When MoCl5 adsorbed on a full inhibitor layer of 1,3-dimethylimidazol-2-ylidene (bound by IMe → C5H7N2* + ½ H2; 3.4 per nm²) on bare TiN(100) slab (1.78 nm² cell) is calculated with transition-state theory on optB88-vdW//r²SCAN+rVV10 (remark: not checked against measurements; with estimated vibrations), the Arrhenius E_a for molecular desorption at 400 °C is 4.08 eV, the log10 of the first-order rate constant for molecular desorption in s⁻¹ at 250 °C is -20.0, the log10 of the first-order rate constant for molecular desorption in s⁻¹ at 400 °C is -11.2 and the log10 of the first-order rate constant for molecular desorption in s⁻¹ at 550 °C is -5.7.
We ran transition-state theory on HSE06-D3(BJ)//r²SCAN+rVV10 on MoF6 adsorbed on a full inhibitor layer of acetic acid (bound by AcOH + OH* → C2H3O2* + H2O; 5.4 per nm²), less one molecule per cell, on amorphous Al2O3 surface bearing 7.2 OH groups per nm² (1.11 nm² cell) (remark: not checked against measurements; one patch of a glass that a learned potential made; the reference layer relaxed to a lower form; the slab has a lower form; with estimated vibrations) and found that its Arrhenius E_a for molecular desorption at 400 °C is 0.39 eV, its log10 of the first-order rate constant for molecular desorption in s⁻¹ at 250 °C is 11.5, its log10 of the first-order rate constant for molecular desorption in s⁻¹ at 400 °C is 12.4 and its log10 of the first-order rate constant for molecular desorption in s⁻¹ at 550 °C is 12.9.
When MoF6 adsorbed on a-WO3 surface (4.1 OH nm⁻²) representing the native oxide of tungsten (1.46 nm² cell) is calculated with transition-state theory on rev-vdW-DF2//r²SCAN+rVV10 (remark: not checked against measurements; one patch of a glass that a learned potential made), the Arrhenius E_a for molecular desorption at 250 °C is 0.27 eV, the log10 of the first-order rate constant for molecular desorption in s⁻¹ at 150 °C is 12.0, the log10 of the first-order rate constant for molecular desorption in s⁻¹ at 250 °C is 12.7 and the log10 of the first-order rate constant for molecular desorption in s⁻¹ at 350 °C is 13.1.
We ran transition-state theory on optB88-vdW//r²SCAN+rVV10 on MoCl5 adsorbed on a full inhibitor layer of thiophene (bound by thiophene → C4H4S*; 2.6 per nm²), less one molecule per cell, on clean (110) facet of Mo (1.54 nm² cell) (remark: not checked against measurements; with estimated vibrations) and found that its Arrhenius E_a for molecular desorption at 400 °C is 3.54 eV, its log10 of the first-order rate constant for molecular desorption in s⁻¹ at 250 °C is -16.1, its log10 of the first-order rate constant for molecular desorption in s⁻¹ at 400 °C is -8.4 and its log10 of the first-order rate constant for molecular desorption in s⁻¹ at 550 °C is -3.6.
We ran transition-state theory on r²SCAN+rVV10 on pinacolborane adsorbed on model SiOCH: methylated a-SiO2, 2.8 Si-CH3 nm⁻², 1.4 OH nm⁻² (1.45 nm² cell) (remark: not checked against measurements; one patch of a glass that a learned potential made; the slab may have a lower form) and found that its Arrhenius E_a for molecular desorption at 250 °C is 0.66 eV, its log10 of the prefactor of molecular desorption in s⁻¹ at 250 °C is 17.3, its log10 of the first-order rate constant for molecular desorption in s⁻¹ at 150 °C is 9.5, its log10 of the first-order rate constant for molecular desorption in s⁻¹ at 250 °C is 11.0, its log10 of the first-order rate constant for molecular desorption in s⁻¹ at 350 °C is 12.0 and its log10 of the first-order rate constant for molecular desorption in s⁻¹ at 450 °C is 12.7.
We ran transition-state theory on optB88-vdW//r²SCAN+rVV10 on (1-ethyl-1,4-cyclohexadiene)(ethylbenzene)ruthenium adsorbed on a full inhibitor layer of butanethiol (bound by BuSH → C4H9S* + ½ H2; 5.7 per nm²), less one molecule per cell, on clean (0001) facet of Ru (1.57 nm² cell) (remark: not checked against measurements; with estimated vibrations) and found that its Arrhenius E_a for molecular desorption at 250 °C is 0.95 eV, its log10 of the first-order rate constant for molecular desorption in s⁻¹ at 150 °C is 7.8, its log10 of the first-order rate constant for molecular desorption in s⁻¹ at 250 °C is 10.0 and its log10 of the first-order rate constant for molecular desorption in s⁻¹ at 350 °C is 11.4.
We ran transition-state theory on HSE06-D3(BJ)//r²SCAN+rVV10 on dichlorobis(cyclopentadienyl)hafnium adsorbed on a full inhibitor layer of aniline (bound by aniline + OH* → C6H6N* + H2O; 4.2 per nm²), less one molecule per cell, on amorphous HfO2 surface bearing 6.7 OH groups per nm² (1.19 nm² cell) (remark: not checked against measurements; one patch of a glass that a learned potential made; with estimated vibrations) and found that its Arrhenius E_a for molecular desorption at 250 °C is 0.92 eV, its log10 of the first-order rate constant for molecular desorption in s⁻¹ at 150 °C is 6.6, its log10 of the first-order rate constant for molecular desorption in s⁻¹ at 250 °C is 8.8 and its log10 of the first-order rate constant for molecular desorption in s⁻¹ at 350 °C is 10.2.
When MoCl5 adsorbed on a full inhibitor layer of hexafluoroacetylacetone (enol) (bound by Hhfac + NH2* → C5HO2F6* + NH3; 1.7 per nm²), less one molecule per cell, on amorphous Si3N4 with 4.3 NH2 and 4.3 NH per nm² (1.16 nm² cell) is calculated with transition-state theory on optB88-vdW//r²SCAN+rVV10 (remark: not checked against measurements; one patch of a glass that a learned potential made; the slab has a lower form; with estimated vibrations), the Arrhenius E_a for molecular desorption at 400 °C is 1.32 eV, the log10 of the first-order rate constant for molecular desorption in s⁻¹ at 250 °C is 5.2, the log10 of the first-order rate constant for molecular desorption in s⁻¹ at 400 °C is 8.0 and the log10 of the first-order rate constant for molecular desorption in s⁻¹ at 550 °C is 9.8.
When RuO4 adsorbed on a full inhibitor layer of pyridine (bound by pyridine → C5H4N* + ½ H2; 4.7 per nm²), less one molecule per cell, on clean (111) facet of Cu (1.48 nm² cell) is calculated with transition-state theory on rev-vdW-DF2//r²SCAN+rVV10 (remark: not checked against measurements; with estimated vibrations), the Arrhenius E_a for molecular desorption at 250 °C is 2.66 eV, the log10 of the first-order rate constant for molecular desorption in s⁻¹ at 150 °C is -14.7, the log10 of the first-order rate constant for molecular desorption in s⁻¹ at 250 °C is -8.6 and the log10 of the first-order rate constant for molecular desorption in s⁻¹ at 350 °C is -4.5.
When butylphosphonic acid adsorbed on clean (111) facet of Pt (1.07 nm² cell) is calculated with transition-state theory on r²SCAN+rVV10 (remark: its electronic state is in doubt), the Arrhenius E_a for molecular desorption at 250 °C is 1.62 eV, the log10 of the prefactor of molecular desorption in s⁻¹ at 250 °C is 19.1, the log10 of the first-order rate constant for molecular desorption in s⁻¹ at 150 °C is -0.1, the log10 of the first-order rate constant for molecular desorption in s⁻¹ at 250 °C is 3.6, the log10 of the first-order rate constant for molecular desorption in s⁻¹ at 350 °C is 6.1 and the log10 of the first-order rate constant for molecular desorption in s⁻¹ at 450 °C is 7.8.
When trichloro(cyclopentadienyl)hafnium adsorbed on hydroxylated monoclinic ZrO2(-111), with 4.5 bridging OH per nm² (1.33 nm² cell) is calculated with transition-state theory on HSE06-D3(BJ)//r²SCAN+rVV10 (remark: not checked against measurements; includes a rearrangement of the surface), the Arrhenius E_a for molecular desorption at 250 °C is 3.21 eV, the log10 of the first-order rate constant for molecular desorption in s⁻¹ at 150 °C is -19.3, the log10 of the first-order rate constant for molecular desorption in s⁻¹ at 250 °C is -12.0, the log10 of the first-order rate constant for molecular desorption in s⁻¹ at 350 °C is -7.0 and the log10 of the first-order rate constant for molecular desorption in s⁻¹ at 450 °C is -3.5.
We ran transition-state theory on r²SCAN+rVV10 on MoO2Cl2 adsorbed on a full inhibitor layer of trimethoxy(propyl)silane (bound by Si(nPr)(OMe)3 → SiC5H13O2* + CH2O* + ½ H2; 2.0 per nm²) on bare W(110) (1.48 nm² cell) (remark: not checked against measurements; the adsorbed precursor is ionized, so this holds only at about one per cell; the reference layer relaxed to a lower form; with estimated vibrations) and found that its Arrhenius E_a for molecular desorption at 400 °C is 1.09 eV, its log10 of the prefactor of molecular desorption in s⁻¹ at 400 °C is 16.4, its log10 of the first-order rate constant for molecular desorption in s⁻¹ at 250 °C is 5.9, its log10 of the first-order rate constant for molecular desorption in s⁻¹ at 400 °C is 8.2 and its log10 of the first-order rate constant for molecular desorption in s⁻¹ at 550 °C is 9.7.
When (dimethylamino)trimethylsilane adsorbed on amorphous TiO2 surface bearing 4.1 OH groups per nm² (1.46 nm² cell) is calculated with transition-state theory on rev-vdW-DF2//r²SCAN+rVV10 (remark: not checked against measurements; one patch of a glass that a learned potential made), the Arrhenius E_a for molecular desorption at 250 °C is 0.85 eV, the log10 of the first-order rate constant for molecular desorption in s⁻¹ at 150 °C is 8.9, the log10 of the first-order rate constant for molecular desorption in s⁻¹ at 250 °C is 10.9, the log10 of the first-order rate constant for molecular desorption in s⁻¹ at 350 °C is 12.2 and the log10 of the first-order rate constant for molecular desorption in s⁻¹ at 450 °C is 13.1.